Formula, Space group, Case, Method, Work function φ [eV]
Mn2NbZr(110), "P4/mmm, no. 123", 8.7 Å thick film, PBEsol, 4.30